Simulation summary

HISS run on 1T-SiTe2 (space group P-3m1), -1.5% uniaxial strain along [11-20] finished: calculated bandgap = 0.00 eV
DFT (LDA) run on Ni2AuCuSn4 (space group P-3m1) finished: calculated bandgap = 0.00 eV
DFT-HSE06 run on Cu2ZnGaTe4 (space group Ama2) finished: calculated bandgap = 0.00 eV
DFT-HSE06 run on W2C (space group P-31m), +0.8% uniaxial strain along [0001] finished: calculated bandgap = 0.00 eV [measured: unstrained W2C (orthorhombic, Pbcn): band gap = 0 eV (metallic, no gap)]
rev-vdW-DF2 run on MnCdS2 (space group P-4m2), on the lattice of MnCoS2 finished: calculated bandgap = 0.00 eV [measured: unstrained Mn0.5Cd0.5S (alloy): optical gap = 2.24 eV (powder, direct-gap plot, (αhν)^2, diffuse reflectance Tauc plot)]
HSE12s+SOC run on YPd2Zn3 (space group P6/mmm) finished: calculated bandgap = 0.00 eV
DFT-r2SCAN run on La2HfScGa4 (space group P4/mmm) finished: calculated bandgap = 0.00 eV
HSEsol run on B1 InSb finished: calculated bandgap = 0.00 eV [measured: InSb (zincblende, F-43m): band gap = 0.18 eV (298 K)]